{"compound": "Ca2Zr3O8", "space_group": "C2/m, no. 12", "method": "mBEEF", "atomic volume [Å3/atom]": 14.5}
{"compound": "MgBiO3", "space_group": "R-3", "system": "+1% biaxial strain in the (10-10) plane", "method": "r2SCAN+D4", "atomic volume [Å3/atom]": 13.5}